Within r2SCAN meta-GGA, Cu₂OF₂ (C2/c) is found to have an energy of formation of -1.42 eV/atom.

ZnKAs (P6₃/mmc) was studied in r2SCAN meta-GGA, where its energy of formation equals -0.61 eV/atom.